According to PBEsol, GaAl2Mn in P4_2/mnm has a crystal density of 4.675 g/cm^3, an avg. NN distance r_NN of 2.396 Å, an a of 6.130 Å, a length of lattice vector c of 6.753 Å, a mean bond length at the Ga site for 2-fold coordination of 2.370 Å and a mean bond length at the Al site for 2-fold coordination of 2.458 Å.

At the r2SCAN+rVV10 level, a neutral Te vacancy defect (VTe) (site 4 of 4) in HgCd5Te6 in R3 (24-atom supercell) shows a calculated widest band gap in the vicinity of the Fermi level of 1.077 eV and a calculated E_gap (HOMO-LUMO) of 1.077 eV.

At the r²SCAN level, half-Heusler BiNiZr(110) surface (slab thickness = 6.6 Å) shows a work function Φ of 4.0 eV.

According to HISS, a neutral Sn antisite on the Ge site (SnGe) in ordered LaCuGe0.5Sn0.5 in P-6m2 (24-atom supercell) has an average DOS within approximately ±0.4 eV of the Fermi level of 0.244 states/eV per atom.

According to r2SCAN+rVV10, NiPdY4(001) surface in C2/c (slab thickness = 5.1 Å) has an average DOS within approximately ±0.2 eV of the Fermi level of 0.974 states/eV per atom.

According to PBEsol, a neutral Ru interstitial in Fr2KRuF6 in Fm-3m (30-atom cell) has a largest displacement of a host atom of 0.520 Å.

At the r²SCAN level, MoHfSb4(010) surface in Cm (slab thickness = 9.0 Å) shows a work function Φ of 4.5 eV.

According to r²SCAN, ordered LaCu4Al0.5In0.5 in Immm has a mean bond length at the Al site for 8-fold coordination of 2.600 Å.

According to PBEsol, Y2MgS3 in I4/mmm has an average DOS within approximately ±0.2 eV of the Fermi level of 0.266 states/eV per atom, a polycrystalline shear modulus in the Voigt-Reuss-Hill approximation of 57.15 GPa, an isotropic Young's modulus in the Voigt–Reuss–Hill (VRH) scheme of 142.4 GPa, an elastic constant C11 of 173.2 GPa, an elastic constant C12 of 86.63 GPa and an elastic constant C13 of 31.70 GPa.

According to rev-vdW-DF2, a neutral As vacancy defect (VAs) (site 1 of 2) in ordered AlAs0.5Sb0.5 in P3m1 (pure-element reservoirs, 32-atom supercell) (remark: doubtful: it includes the strain energy of another functional's geometry) has a formation enthalpy of 3.4 eV.

According to optPBE-vdW, the (110) surface of Fr2NaFeCl6 in Fm-3m (11.0 Å film) (remark: doubtful: it includes the strain energy of another functional's geometry) has a surface energy of 0.3 J/m^2.

At the SG4 level, ZnPtHf(100) surface in Cmcm (slab thickness = 6.5 Å) (remark: doubtful: it includes the strain energy of another functional's geometry) shows a surface energy of 2.1 J/m^2.